Calculated properties

At the LDA level, BaCu<sub>2</sub>Al<sub>3</sub> (P6/mmm) shows an electronic density of states near the Fermi level (within about 0.2 eV) of 0.394 states/eV per atom.
According to PBEsol, CaZnSi2 (R-3m) (on the lattice of CaZnGa2) has an electronic density of states near the Fermi level (within about 0.2 eV) of 0.399 states/eV per atom, a ⟨v<sub>F</sub>⟩ of 6.771 10⁵ m/s, a directionally averaged bare plasma frequency of 6.145 eV, an ab-plane unscreened plasma frequency of 7.153 eV, a c-axis Drude plasma frequency of 3.313 eV and a ⟨ρλ⟩ (orientational average) of 11.67 10⁻¹⁶ Ω m².